First-principles data

Crystal, Space group, Method, Remark, Alloy formation enthalpy from the P4/nmm parent compounds BaMgPH and CaMgPH [meV atom⁻¹]
Mg4CaBa3P4H4, I4mm, AM05, doubtful: it includes the strain energy of another functional's geometry, 8.637